First-principles data

crystal, symmetry, functional, result
BiPO4, C2, "at 0 K, PBEsol", maximum r_ij^S 24.19 pm/V; maximum n³r (clamped) 215.5 pm/V; maximum clamped n³r/ε (ε along the applied field) 9.71 pm/V
Na3POS3, Cmc2_1, "at 0 K, r2SCAN", maximum r_ij^S 1.58 pm/V; maximum clamped n³r/ε (ε along the applied field) 1.07 pm/V; constant-strain EO figure of merit n³r in the most favorable direction 9.2 pm/V
Mo3O6(BO3)2, Cm, "at 0 K, r2SCAN", maximum r_ij^S 9.66 pm/V; constant-strain EO figure of merit n³r in the most favorable direction 84.9 pm/V; maximum clamped n³r/ε (ε along the applied field) 9.03 pm/V
NaSbP2Se6, R3, "at 0 K, r2SCAN+rVV10", maximum r_ij^S 5.32 pm/V; constant-strain EO figure of merit n³r in the most favorable direction 129.1 pm/V; maximum clamped n³r/ε (ε along the applied field) 7.71 pm/V
Cs2TeSeS, P2_1, "at 0 K, r2SCAN+rVV10", maximum r_ij^S 35.78 pm/V; maximum n³r (clamped) 495.8 pm/V; constant-strain n³r normalised by the permittivity along the field for the most favourable direction 55.55 pm/V
NaAu(IO3)4, P1, "at 0 K, r2SCAN", maximum r_ij^S 10.14 pm/V; constant-strain n³r normalised by the permittivity along the field for the most favourable direction 10.58 pm/V; maximum n³r (clamped) 87.5 pm/V
LaBiAl2O6, R3, "at 0 K, r2SCAN", maximum r_ij^S 13.24 pm/V; constant-strain EO figure of merit n³r in the most favorable direction 149.0 pm/V; maximum clamped n³r/ε (ε along the applied field) 3.38 pm/V
Ca3Zr2TiO9, P2_1/c, "at 0 K, the Pockels tensor", maximum r_ij^S 0.00 pm/V; maximum clamped n³r/ε (ε along the applied field) 0.00 pm/V; constant-strain EO figure of merit n³r in the most favorable direction 0.0 pm/V
beta-AgI, P6_3mc, "at 0 K, r2SCAN", maximum r_ij^S 5.13 pm/V; maximum n³r (clamped) 51.0 pm/V; constant-strain n³r normalised by the permittivity along the field for the most favourable direction 7.77 pm/V
K2BeGeSe4, I-42m, "at 0 K, r2SCAN+rVV10", maximum r_ij^S 5.89 pm/V; maximum n³r (clamped) 63.8 pm/V; constant-strain n³r normalised by the permittivity along the field for the most favourable direction 8.17 pm/V
AgAlSiTe4, I-4, "at 0 K, r2SCAN+rVV10", maximum r_ij^S 5.88 pm/V; maximum n³r (clamped) 150.2 pm/V; constant-strain n³r normalised by the permittivity along the field for the most favourable direction 14.52 pm/V
orthorhombic GeS2, -, "at 0 K, r2SCAN+rVV10", maximum r_ij^S 4.27 pm/V; constant-strain EO figure of merit n³r in the most favorable direction 43.1 pm/V; maximum clamped n³r/ε (ε along the applied field) 6.78 pm/V
defect chalcopyrite ZnAl2Te4, -, "at 0 K, r2SCAN", maximum r_ij^S 3.84 pm/V; constant-strain EO figure of merit n³r in the most favorable direction 75.0 pm/V; maximum clamped n³r/ε (ε along the applied field) 7.78 pm/V
Ca2AlNbO6, R-3, "at 0 K, the Pockels tensor", maximum r_ij^S 0.00 pm/V; maximum clamped n³r/ε (ε along the applied field) 0.00 pm/V; constant-strain EO figure of merit n³r in the most favorable direction 0.0 pm/V
NaLaGeSe4, Ama2, "at 0 K, r2SCAN", maximum r_ij^S 7.61 pm/V; maximum n³r (clamped) 122.8 pm/V; maximum clamped n³r/ε (ε along the applied field) 9.33 pm/V
Cs2SrPbF6, Pc, "at 0 K, r2SCAN", maximum r_ij^S 6.16 pm/V; constant-strain EO figure of merit n³r in the most favorable direction 24.2 pm/V; maximum clamped n³r/ε (ε along the applied field) 1.92 pm/V
TaO(PO4), P4_1, "at 0 K, r2SCAN", maximum r_ij^S 59.70 pm/V; constant-strain EO figure of merit n³r in the most favorable direction 484.5 pm/V; maximum clamped n³r/ε (ε along the applied field) 12.40 pm/V
Si2(CN2)N2, Aea2, "at 0 K, r2SCAN", maximum r_ij^S 0.50 pm/V; constant-strain EO figure of merit n³r in the most favorable direction 2.8 pm/V; maximum clamped n³r/ε (ε along the applied field) 0.48 pm/V
RbAu(IO3)4, P1, "at 0 K, r2SCAN", maximum r_ij^S 12.70 pm/V; maximum n³r (clamped) 103.2 pm/V; constant-strain n³r normalised by the permittivity along the field for the most favourable direction 12.64 pm/V
NaNbO2F2, P2_1/c, "at 0 K, the Pockels tensor", maximum r_ij^S 0.00 pm/V; maximum clamped n³r/ε (ε along the applied field) 0.00 pm/V; constant-strain EO figure of merit n³r in the most favorable direction 0.0 pm/V
NaTiO(AsO4), Cc, "at 0 K, r2SCAN", maximum r_ij^S 39.21 pm/V; maximum n³r (clamped) 358.0 pm/V; constant-strain n³r normalised by the permittivity along the field for the most favourable direction 16.79 pm/V
HgCdSiTe4, I-4, "at 0 K, r2SCAN+rVV10", maximum r_ij^S 9.22 pm/V; constant-strain EO figure of merit n³r in the most favorable direction 286.3 pm/V; maximum clamped n³r/ε (ε along the applied field) 19.30 pm/V
YAgTe2, P-42_1m, "at 0 K, r2SCAN+rVV10", maximum r_ij^S 0.89 pm/V; maximum n³r (clamped) 26.6 pm/V; constant-strain n³r normalised by the permittivity along the field for the most favourable direction 1.50 pm/V
Rb2ZnTiSe4, C2, "at 0 K, r2SCAN", maximum r_ij^S 2.81 pm/V; maximum n³r (clamped) 23.7 pm/V; maximum clamped n³r/ε (ε along the applied field) 2.95 pm/V
defect chalcopyrite CdGa2Se4, -, "at 0 K, r2SCAN", maximum r_ij^S 4.49 pm/V; maximum n³r (clamped) 75.4 pm/V; constant-strain n³r normalised by the permittivity along the field for the most favourable direction 7.69 pm/V
RbKTeSe2, P2_1/c, "at 0 K, the Pockels tensor", maximum r_ij^S 0.00 pm/V; maximum clamped n³r/ε (ε along the applied field) 0.00 pm/V; constant-strain EO figure of merit n³r in the most favorable direction 0.0 pm/V
Ba2CaTi3O9, Pmm2, "at 0 K, r2SCAN", maximum r_ij^S 86.60 pm/V; constant-strain EO figure of merit n³r in the most favorable direction 1013.4 pm/V; maximum clamped n³r/ε (ε along the applied field) 10.01 pm/V
Ca3La(BO3)3, Amm2, "at 0 K, PBEsol", maximum r_ij^S 3.45 pm/V; maximum n³r (clamped) 19.2 pm/V; maximum clamped n³r/ε (ε along the applied field) 1.20 pm/V
CsNbWO6, P4_1, "at 0 K, r2SCAN", maximum r_ij^S 45.09 pm/V; maximum n³r (clamped) 438.6 pm/V; maximum clamped n³r/ε (ε along the applied field) 10.05 pm/V
Tl2Sr2(CO3)3, I2_13, "at 0 K, r2SCAN", maximum r_ij^S 3.36 pm/V; maximum n³r (clamped) 19.3 pm/V; constant-strain n³r normalised by the permittivity along the field for the most favourable direction 1.60 pm/V
RbMgPO4, Pna2_1, "at 0 K, r2SCAN+rVV10", maximum r_ij^S 1.59 pm/V; constant-strain EO figure of merit n³r in the most favorable direction 5.6 pm/V; maximum clamped n³r/ε (ε along the applied field) 0.76 pm/V
AgInSiTe4, I-4, "at 0 K, r2SCAN+rVV10", maximum r_ij^S 7.41 pm/V; maximum n³r (clamped) 221.3 pm/V; constant-strain n³r normalised by the permittivity along the field for the most favourable direction 18.72 pm/V